r²SCAN gives monoclinic Cd1 Ga1 O5 Ta1 (No. 15) a distance to the convex hull of 49 meV/atom, an atomization energy per atom of 5.58 eV/atom, a density of 7.28 g cm⁻³ and a DFT+SOC formation energy of -2.320 eV/atom. r2SCAN+rVV10 predicts that monoclinic Cs1 Sb1 Se3 Sn1 (No. 11) has an average Cs Bader charge of 0.80 e, an average Sn Bader charge of 0.72 e, an average Sb Bader charge of 1.07 e and an average Se Bader charge of -0.86 e. r²SCAN gives orthorhombic Ca1 Hf4 N6 (No. 63) a ⟨V_Bader⟩(Ca) of 11.7 Å^3, a ⟨V_Bader⟩(Hf) of 10.7 Å^3 and a ⟨V_Bader⟩(N) of 14.1 Å^3. r2SCAN + spin-orbit coupling predicts that CaAsO2Br (P21/m) has a VB spin splitting of 0.00 meV, a valence-band spin-splitting coefficient α of 0.00 eV Å, a CB spin splitting of 0.00 meV and a linear spin-splitting coefficient of the conduction band of 0.00 eV Å. HSE06 gives UB4O8 (C2/c) a calculated minimum direct band gap of 2.84 eV. r²SCAN predicts that monoclinic O4 Ru1 Zn1 (No. 13) has a C11 of 201 GPa, a C12 of 125 GPa, a C13 of 120 GPa, a C22 of 241 GPa, a C23 of 121 GPa and a C33 of 301 GPa. r2SCAN+rVV10 predicts that Cs3LuAs2S8 (P-1) has a volume per atom of 30.6 Å³ per atom. r2SCAN+U gives triclinic Cr8 Fe1 Mg3 O16 (No. 1) a volume per atom of 10.4 Å³ per atom.